First-principles data

compound  symmetry  system  functional  remark  result
SrNbAsO6  P312  -  r2SCAN  signs depend on the cell's orientation  lattice contribution to the linear electro-optic coefficient r22 -4.14 pm/V; lattice contribution to the linear electro-optic coefficient r41 -0.48 pm/V
LaBS3  P21/m  -  r2SCAN  -  maximum phonon wavenumber 894 1/cm; highest zone-center longitudinal optical phonon frequency 893 1/cm; ⟨ωph⟩ 290 1/cm; Debye temp. (from avg. phonon frequency) 557 K; maximum phonon gap 338 1/cm; zero-point vibrational energy (ZPVE) 54.0 meV/atom
LaOsSi3  I4mm  -  r2SCAN  -  ρ (I ∥ a) at 300 K 38 micro-ohm cm; c-axis resistivity at 300 K 23 micro-ohm cm
dolomite-type BaSn(BO3)2  -  holes  r2SCAN + SOC  The holes are so heavy that they may hop rather than move in bands, which the calculation assumes  peak τ-scaled power factor σS²/τ at 300 K 20 ×10¹⁰ W/(m K² s); peak τ-scaled power factor σS²/τ at 600 K 19 ×10¹⁰ W/(m K² s); peak τ-scaled power factor σS²/τ at 900 K 18 ×10¹⁰ W/(m K² s)
SiAsSe3  R-3  electron transport  HSE06 + SOC  -  thermopower S with 1e+18 carriers/cm³ at 900 K -716 uV/K; thermopower S with 1e+19 carriers/cm³ at 900 K -518 uV/K; thermopower S with 1e+20 carriers/cm³ at 900 K -321 uV/K; thermopower S with 1e+21 carriers/cm³ at 900 K -138 uV/K
CaRh2B2  Fddd  -  r2SCAN  -  average Ca vibrational frequency ωav 164 1/cm; average Rh vibrational frequency ωav 195 1/cm; average B vibrational frequency ωav 503 1/cm
YCuSb2  P4/nmm  -  PBEsol + SOC  -  resistivity ρ at 300 K 18 micro-ohm cm
DyNiP  P63/mmc  -  r2SCAN  -  one-dimensional rms displacement of Dy atoms at 0 K 0.033 Å; one-dimensional rms displacement of Ni atoms at 0 K 0.042 Å; one-dimensional rms displacement of P atoms at 0 K 0.046 Å